Computed values

r2SCAN gives Hf2ON2 in P1 (remark: signs depend on the cell's orientation) a piezoelectric tensor component e31 of -0.13 C/m², a piezoelectric tensor component e32 of 0.03 C/m², a piezoelectric tensor component e33 of 0.12 C/m², a piezoelectric tensor component e34 of -0.20 C/m², a piezoelectric tensor component e35 of -0.06 C/m² and a piezoelectric tensor component e36 of 0.01 C/m².
r2SCAN gives Cs2S2O6 in P63mc (remark: signs depend on the cell's orientation) a piezoelectric tensor component e15 of 0.00 C/m², a piezoelectric tensor component e31 of 0.12 C/m² and a piezoelectric tensor component e33 of 0.35 C/m².
r2SCAN predicts that CuBC4N4 in P-43m (remark: signs depend on the cell's orientation) has a piezoelectric tensor component e14 of -0.11 C/m².
r2SCAN predicts that CsAlF4 in P-62m (remark: signs depend on the cell's orientation) has a piezoelectric tensor component e11 of 0.06 C/m².
r2SCAN gives Cu2ZnTiS4 in I-42m (remark: signs depend on the cell's orientation) a piezoelectric tensor component e14 of 0.01 C/m² and a piezoelectric tensor component e36 of -0.15 C/m².
r2SCAN gives ordered Mg0.5Zn0.5S in Pmc21 (remark: signs depend on the cell's orientation) a piezoelectric tensor component e15 of -0.19 C/m², a piezoelectric tensor component e24 of -0.17 C/m², a piezoelectric tensor component e31 of -0.19 C/m², a piezoelectric tensor component e32 of -0.22 C/m² and a piezoelectric tensor component e33 of 0.39 C/m².
r²SCAN+rVV10 and r²SCAN predicts that Ba2YInS5 in Cmc21 (remark: signs depend on the cell's orientation) has a piezoelectric tensor component e15 of 0.04 C/m², a piezoelectric tensor component e24 of 0.19 C/m², a piezoelectric tensor component e31 of 0.00 C/m², a piezoelectric tensor component e32 of 0.29 C/m² and a piezoelectric tensor component e33 of 0.10 C/m².
r²SCAN+U and HSE06 gives FeV3O8 in Cm (remark: signs depend on the cell's orientation) a piezoelectric tensor component e31 of -0.75 C/m², a piezoelectric tensor component e32 of -0.53 C/m², a piezoelectric tensor component e33 of -1.35 C/m² and a piezoelectric tensor component e35 of 0.04 C/m².
r2SCAN gives alpha-LiGaSiO4 (remark: signs depend on the cell's orientation) a piezoelectric tensor component e11 of 0.01 C/m², a piezoelectric tensor component e14 of 0.00 C/m², a piezoelectric tensor component e15 of -0.03 C/m², a piezoelectric tensor component e22 of 0.03 C/m², a piezoelectric tensor component e31 of -0.02 C/m² and a piezoelectric tensor component e33 of 0.11 C/m².
r2SCAN gives Sr6Ta2O11 in P1 (remark: signs depend on the cell's orientation) a piezoelectric tensor component e11 of -0.14 C/m², a piezoelectric tensor component e12 of 0.11 C/m², a piezoelectric tensor component e13 of 0.06 C/m², a piezoelectric tensor component e14 of -0.01 C/m², a piezoelectric tensor component e15 of -0.02 C/m² and a piezoelectric tensor component e16 of -0.10 C/m².
r²SCAN+U and HSE06 gives CoTi3Sn2(PO4)6 in P1 (remark: signs depend on the cell's orientation) a piezoelectric tensor component e31 of -0.42 C/m², a piezoelectric tensor component e32 of -0.34 C/m², a piezoelectric tensor component e33 of -0.67 C/m², a piezoelectric tensor component e34 of -0.03 C/m², a piezoelectric tensor component e35 of 0.05 C/m² and a piezoelectric tensor component e36 of 0.01 C/m².
r2SCAN gives CaLa2HfO6 in R3 (remark: signs depend on the cell's orientation) a piezoelectric tensor component e11 of -0.13 C/m², a piezoelectric tensor component e14 of -0.04 C/m², a piezoelectric tensor component e15 of -0.54 C/m², a piezoelectric tensor component e22 of -0.10 C/m², a piezoelectric tensor component e31 of -0.70 C/m² and a piezoelectric tensor component e33 of -2.21 C/m².
r²SCAN+U and HSE06 predicts that GaWMoO6 in Pc (remark: signs depend on the cell's orientation) has a piezoelectric tensor component e31 of 0.09 C/m², a piezoelectric tensor component e32 of 0.10 C/m², a piezoelectric tensor component e33 of -0.09 C/m² and a piezoelectric tensor component e35 of -0.18 C/m².
r2SCAN gives BaYMgNbO6 in P1 (remark: signs depend on the cell's orientation) a piezoelectric tensor component e31 of 0.21 C/m², a piezoelectric tensor component e32 of -0.29 C/m², a piezoelectric tensor component e33 of -1.09 C/m², a piezoelectric tensor component e34 of 0.22 C/m², a piezoelectric tensor component e35 of -0.05 C/m² and a piezoelectric tensor component e36 of -0.07 C/m².
r2SCAN predicts that LaMoO4Br in Pc (remark: signs depend on the cell's orientation) has a piezoelectric tensor component e11 of 0.00 C/m², a piezoelectric tensor component e12 of -0.01 C/m², a piezoelectric tensor component e13 of 0.00 C/m², a piezoelectric tensor component e15 of -0.05 C/m², a piezoelectric tensor component e24 of -0.02 C/m² and a piezoelectric tensor component e26 of -0.01 C/m².
r²SCAN+U and HSE06 gives Zn3CoFe8O16 in P-4m2 (remark: signs depend on the cell's orientation) a piezoelectric tensor component e15 of 0.01 C/m² and a piezoelectric tensor component e31 of 0.02 C/m².
r2SCAN gives SrCaNF in R3m (remark: signs depend on the cell's orientation) a piezoelectric tensor component e15 of 0.17 C/m², a piezoelectric tensor component e22 of 0.41 C/m², a piezoelectric tensor component e31 of 0.09 C/m² and a piezoelectric tensor component e33 of -0.10 C/m².
r²SCAN and PBEsol+U predicts that NH4MnAs3S6 in R3 (remark: signs depend on the cell's orientation) has a piezoelectric tensor component e11 of -0.06 C/m², a piezoelectric tensor component e14 of -0.05 C/m², a piezoelectric tensor component e15 of -0.26 C/m², a piezoelectric tensor component e22 of -0.01 C/m², a piezoelectric tensor component e31 of -0.08 C/m² and a piezoelectric tensor component e33 of -0.37 C/m².
r²SCAN+U and HSE06 gives Mn3B7O13F in R3c (remark: signs depend on the cell's orientation) a piezoelectric tensor component e15 of -0.12 C/m², a piezoelectric tensor component e22 of 0.20 C/m², a piezoelectric tensor component e31 of 0.06 C/m² and a piezoelectric tensor component e33 of 0.50 C/m².
r2SCAN gives Mg2ScTaO6 in R3 (remark: signs depend on the cell's orientation) a piezoelectric tensor component e11 of -0.12 C/m², a piezoelectric tensor component e14 of 0.17 C/m², a piezoelectric tensor component e15 of 0.83 C/m², a piezoelectric tensor component e22 of 0.39 C/m², a piezoelectric tensor component e31 of -0.28 C/m² and a piezoelectric tensor component e33 of 0.32 C/m².
r²SCAN+rVV10 and r²SCAN predicts that CsTbSiS4 in P212121 (remark: signs depend on the cell's orientation) has a piezoelectric tensor component e14 of 0.00 C/m², a piezoelectric tensor component e25 of 0.02 C/m² and a piezoelectric tensor component e36 of -0.04 C/m².
r²SCAN and HSE06 predicts that K2CuP2O7 in P-421m (remark: signs depend on the cell's orientation) has a piezoelectric tensor component e14 of 0.05 C/m² and a piezoelectric tensor component e36 of -0.06 C/m².
r2SCAN predicts that Cu2HgSiTeS3 in Cm (remark: signs depend on the cell's orientation) has a piezoelectric tensor component e11 of -0.10 C/m², a piezoelectric tensor component e12 of -0.11 C/m², a piezoelectric tensor component e13 of -0.15 C/m², a piezoelectric tensor component e15 of 0.32 C/m², a piezoelectric tensor component e24 of -0.83 C/m² and a piezoelectric tensor component e26 of 0.00 C/m².
r²SCAN and HSE06 gives CuZnV2O7 in C2 (remark: signs depend on the cell's orientation) a piezoelectric tensor component e34 of -0.14 C/m² and a piezoelectric tensor component e36 of 0.00 C/m².
r2SCAN gives Hf2ZrNi4Bi4 in I-42m (remark: signs depend on the cell's orientation) a piezoelectric tensor component e14 of -0.13 C/m² and a piezoelectric tensor component e36 of -0.10 C/m².
r2SCAN gives Al17O21N3 in P1 (remark: signs depend on the cell's orientation) a piezoelectric tensor component e11 of -0.07 C/m², a piezoelectric tensor component e12 of 0.03 C/m², a piezoelectric tensor component e13 of -0.06 C/m², a piezoelectric tensor component e14 of -0.01 C/m², a piezoelectric tensor component e15 of 0.03 C/m² and a piezoelectric tensor component e16 of 0.02 C/m².
r2SCAN predicts that Na3Y3(BO3)4 in P63mc (remark: signs depend on the cell's orientation) has a piezoelectric tensor component e15 of -0.01 C/m², a piezoelectric tensor component e31 of 0.01 C/m² and a piezoelectric tensor component e33 of 0.65 C/m².
r2SCAN predicts that Ca3P4 in Fdd2 (remark: signs depend on the cell's orientation) has a piezoelectric tensor component e15 of -0.10 C/m², a piezoelectric tensor component e24 of 0.13 C/m², a piezoelectric tensor component e31 of -0.11 C/m², a piezoelectric tensor component e32 of -0.06 C/m² and a piezoelectric tensor component e33 of -0.26 C/m².
r2SCAN predicts that Ag2AlBSe4 in I-4 (remark: signs depend on the cell's orientation) has a piezoelectric tensor component e14 of 0.42 C/m², a piezoelectric tensor component e15 of -0.05 C/m², a piezoelectric tensor component e31 of -0.09 C/m² and a piezoelectric tensor component e36 of -0.03 C/m².
r²SCAN+rVV10 and r²SCAN predicts that C10H24BrN2NaO5 in C2 (remark: signs depend on the cell's orientation) has a piezoelectric tensor component e14 of 0.08 C/m², a piezoelectric tensor component e16 of 0.00 C/m², a piezoelectric tensor component e21 of 0.06 C/m², a piezoelectric tensor component e22 of 0.09 C/m², a piezoelectric tensor component e23 of 0.19 C/m² and a piezoelectric tensor component e25 of 0.08 C/m².
r²SCAN+rVV10 and r²SCAN gives SrCaMgAs2 in Cmc21 (remark: signs depend on the cell's orientation) a piezoelectric tensor component e15 of 0.05 C/m², a piezoelectric tensor component e24 of 0.21 C/m², a piezoelectric tensor component e31 of -0.15 C/m², a piezoelectric tensor component e32 of 0.58 C/m² and a piezoelectric tensor component e33 of -0.83 C/m².
r2SCAN gives B2AsP in I-42d (remark: signs depend on the cell's orientation) a piezoelectric tensor component e14 of 0.17 C/m² and a piezoelectric tensor component e36 of 0.16 C/m².